Task: estimate the hybrid DFT (HSE06) result for CaCo$_{2}$Ge$_{2}$ (#69).
Answer: density of states within about 0.4 eV of the Fermi energy 0.234 states/eV per atom